[r2SCAN meta-GGA] c-BN:O (F-43m) with O_N on 3.12% of N sites, 2.7×10²¹ cm⁻³, neutral dopants in a periodic supercell, undoped r2SCAN lattice parameters, without SOC (remark: not checked against measurements): rms electron–impurity matrix element times supercell volume at momentum transfer 1.74 Å⁻¹, 0.00 eV from the band edge = 87 eV Å³
[TASK on r2SCAN geometries] Ga-doped InP (F-43m, 3.1×10²⁰ cm⁻³, 1.56% of In sites substituted), periodic dopant array, charge state q = 0, cell fixed to the undoped r2SCAN+rVV10 lattice, no SOC (remark: not checked against measurements): rms electron–impurity matrix element times supercell volume at momentum transfer 0.93 Å⁻¹, 0.88 eV from the band edge = 66 eV Å³
[r2SCAN on r2SCAN+rVV10 geometries] 2H-MoTe2 (space group P63/mmc) with S replacing 1% of the Te atoms (2.6×10²⁰ cm⁻³), layered bulk crystal, periodic neutral dopants, pristine r2SCAN+rVV10 cell, no SOC (remark: not checked against measurements): rms electron–impurity matrix element times supercell volume at momentum transfer 0.71 Å⁻¹, 0.00 eV from the band edge = 18 eV Å³
[r2SCAN meta-GGA] GaAlAs2 (P-4m2) with Si on 3.12% of the Ga sites (3.4×10²⁰ cm⁻³), ordered alloy, periodic array of neutral dopants, at the undoped r2SCAN lattice, no spin-orbit coupling (remark: not checked against measurements): rms electron–impurity matrix element times supercell volume at momentum transfer 1.11 Å⁻¹, 0.00 eV from the band edge = 130 eV Å³